{"formula": "monoclinic Y₄IrCl₅", "sg": "C2/m, no. 12", "xc": "r2SCAN+rVV10", "shortest Y–Ir distance [angstrom]": 2.66, "shortest Y–Cl distance [angstrom]": 2.74}